Computed values

- CrAuSe2 in P-3m1, No. 164: DFT-PBE net magnetization 0.77 μB per atom
- Co2Ni2SiGe in P-6m2: DFT (LDA) net magnetization 0.00 μB per atom
- CuPd8Eu3As6 in C2/m, No. 12: PBE+U net magnetization 0.39 μB per atom
- AlGaMnS4, sheet: DFT-PBE (remark: not the ground state) net magnetization 0.64 μB per atom
- Cr2SrF10 in C2, No. 5: DFT (r2SCAN) net magnetization 0.00 μB per atom
- Al3CrSr2O8 in P21, No. 4: PBE+U net magnetization 0.21 μB per atom
- VAsBr, sheet, on the lattice of TaAsBr: DFT-PBE net magnetization 0.07 μB per atom
- CrTl5O4 in Pmmn, No. 59: PBE+U net magnetization 0.00 μB per atom
- Nb4Co2Na2O13 in C2/m, No. 12: DFT (r2SCAN) net magnetization 0.29 μB per atom
- L12 Pd3Co: PW91 net magnetization 0.78 μB per atom; vs measured: Pd3Co (phase not stated): saturation moment per atom 0.85 μB (extrapolated to 0 K and infinite field, magnetic induction)
- VTiNb2O8 in Cm, No. 8, +1.5% uniaxial strain along [010]: DFT-PBEsol net magnetization 0.18 μB per atom
- CuCo in C2/m, No. 12: DFT-PBE net magnetization 0.79 μB per atom